Calculated properties

We ran r2SCAN+rVV10 on a Nb atom (bonded to 5 Cl, and to O of the surface) of intact adsorbed NbCl5 on hydroxylated monoclinic HfO2(-111), with 2.3 terminal OH and 2.3 bridging OH per nm² (coverage 0.76 per nm²) (remark: a bond of the surface opens) and found that its minimum Nb–Cl bond length is 2.32 Å, its largest bond length d(Nb–Cl) is 2.58 Å, its Nb–O bond length to the surface is 1.86 Å and its height above the topmost non-hydrogen atom of the adsorbate-free surface is 1.3 Å.